Computed values

With r2SCAN meta-GGA, we obtain for Al-substituting W at the [001] symmetric tilt Σ5 (310) grain boundary in CsCl-type RuAl (one solute per 0.84 nm² of GB, occupying the most loosely packed Al site) (remark: not checked against measurements) an E<sub>seg</sub> relative to a substitutional site in bulk RuAl (negative if bound) of 1.05 eV.